Calculated properties

When the (210) surface of HfWSi (Pnma) is calculated with r2SCAN, the surface energy is 2.35 J/m².

We ran HSE06 on O8 Sc2 V3 (#12) and found that its magnetic moment is 0.00 μB per atom.

When Al2(SeO4)3 (R-3) is calculated with r2SCAN, the bulk modulus is 61 GPa.

When Ga5 Rh6 (#71) is calculated with the RPA on a reaction (on r2SCAN's orbitals), the energy to give off solid Ga by the RPA is 1.39 eV per Ga atom.

We ran an optimally tuned hybrid with spin-orbit coupling on Li2 S3 Sb1 (#2) and found that its calculated band gap is 3.07 eV.

When CrB-type VB is calculated with r2SCAN, the density is 5.72 g/cm³, the energy above competing phases is -56 meV/atom, the cohesive energy is 6.35 eV/atom and the states at Fermi level is 0.28 per eV per atom. When it is measured, the density is 5.6 g/cm³ (specific gravity).

When Mg2Ge2AsP3 (C2) is calculated with r2SCAN, the density is 3.31 g/cm³, the energy above competing phases is 9 meV/atom and the cohesive energy is 3.41 eV/atom.

We ran r2SCAN+rVV10 on MoGa2 (Fddd) and found that its density is 8.67 g/cm³, its energy above competing phases is 83 meV/atom, its cohesive energy is 4.13 eV/atom and its states at Fermi level is 0.41 per eV per atom.

When the (010) Ca1 N3 Ti2 surface (#71) is calculated with r2SCAN, the surface energy is 1.28 J/m².

When B1 C1 Tb2 (#12) is calculated with r2SCAN, the density is 7.32 g/cm³ and the states at Fermi level is 0.40 per eV per atom.

We ran PBEsol on Ti2V2C3 (R-3m) and found that its calculated band gap is 0.00 eV.

We ran HSE06 on Ag1 Co1 F5 (#15) and found that its calculated band gap is 2.82 eV.

When Ca1 P2 Zn2 (#164) is calculated with r2SCAN, the magnetic moment is 0.00 μB per atom.

When Ge2 Ni1 Th2 Zn1 (#25) is calculated with r2SCAN (remark: the magnetic order is undecided), the largest atomic moment is 0.07 μB, the magnetisation is 0.04 T, the size of the spin polarisation at Fermi level is 6 % and the lead of parallel spins over the best other order is 3 meV per magnetic atom.

When the (210) Ba5 Bi2 O2 surface (#123) is calculated with r2SCAN+rVV10, the surface energy is 0.61 J/m².

When Ba1 Ga2 Ge1 S6 (#1) is calculated with HSE06, the calculated least direct gap is 3.93 eV, the density is 3.76 g/cm³ and the energy above competing phases is 9 meV/atom. As measured, Ba1 Ga2 Ge1 S6 (trigonal, R3) has a band gap of 3.26 eV and a density of 3.902 g/cm³ (calculated from lattice parameters, X-ray).